Computed values

crystal, case, method, remark, intrinsic-atomic-orbital (IAO) charge of Sn (ground state) [e]
amorphous Al2O3 on amorphous InGaZn4O7, added Sn atom (bonded to 6 O at 2.02 to 2.29 Å; 7.0 Å into the amorphous InGaZn4O7 from the interface) at Sn on Zn's site with added H (charge +3; 6.2 Å into the amorphous InGaZn4O7 from the interface) in a stack, HSE06, one small model of the interface; includes a wider rearrangement of the stack, 1.61